Computed values

At the r2SCAN meta-GGA level, rhombohedral EuHfN2 in R-3m, #166 shows a shear elastic modulus of 133 GPa and a Young's modulus (Y) of 321 GPa. According to r2SCAN meta-GGA, orthorhombic RbGeH3 (germylrubidium) in Pnma, #62 has a formation energy from the elements of -0.2 eV per atom. According to r2SCAN meta-GGA, rhombohedral PbOs2O6 in R32, #155 has a max. atomic moment of 0.98 μ_B and a net magnetization of 0.00 T. According to r2SCAN+D4, monoclinic Y3BiSe2S4 in P21/m, #11 has a formation energy from the elements of -1.8 eV per atom. At the DFT (PBE) level, monoclinic CsInSe2 in C2, #5 shows a crystallographic density Dx of 4.54 g/cm^3, an energy above the convex hull of competing phases of 59 meV/atom and an E_coh of 2.97 eV per atom. At the r2SCAN meta-GGA level, La3Sn2Si in Pnma shows a formation energy from the elements of -0.8 eV per atom. According to HSEsol, Cs2AgIBr2 in Pnma has a V/N of 40 Å^3/atom. According to r2SCAN+U, tetragonal LiNi4O4F in P4/nmm, #129 has a crystallographic density Dx of 5.99 g/cm^3 and an energy above the convex hull of competing phases of 21 meV/atom. At the r2SCAN with spin-orbit coupling level, cubic RbBaIrH6 in F-43m, #216 shows a uniaxial spin fraction at the CB edge (r2SCAN) of 50 %, an overall proportion of CBM spin polarization along one axis from r2SCAN of 33 % and a valley splitting at the valence band maximum (r2SCAN) of 0.000 meV. At the HSE06 hybrid DFT level, hexagonal AgReN2 in P63/mmc, #194 shows a computed smallest direct band-gap energy Eg,dir of 1.80 eV. At the HSE06 hybrid DFT level, cubic La3Au3Bi4 in I-43d, #220 shows a computed smallest direct band-gap energy Eg,dir of 0.77 eV. At the r2SCAN meta-GGA level, rhombohedral CuFe2TaO6 in R3, #146 shows a V/N of 11 Å^3/atom. At the r2SCAN meta-GGA level, tetragonal Ta2CN in P4/mmm, #123 shows a B0 of 347 GPa. According to DFT (PBE), rhombohedral LaRh3SnS2 in R-3m, #166 has a V/N of 20 Å^3/atom. At the r2SCAN meta-GGA level, hexagonal LiEu4InN2 in P-6m2, #187 shows a crystallographic density Dx of 6.36 g/cm^3, an energy above the convex hull of competing phases of 84 meV/atom, an E_coh of 3.52 eV per atom and an electronic DOS g(EF) of 1.23 per eV per atom. According to PBE against the same mixture, hexagonal WNiP in P-62m, #189 (compare: mixture) has an energy above the competing phase assemblage with the Perdew-Burke-Ernzerhof functional of 33 meV/atom.